Compound	System	Theory	Wiberg bond order from Sn to the ligand's ring N	Wiberg bond order from Sn to hydroxide	Lowest Wiberg bond order from Sn to water	Highest Wiberg bond order from Sn to water
aqueous [Sn(CH2N5)(OH)(H2O)2]	distorted seesaw, singlet, ligand bound by 1 ring N; ligand, in any protonation state: 5-aminotetrazolate	ωB97M-V/SMD//B3LYP-D4 with no outer waters	0.47	0.64	0.20	0.21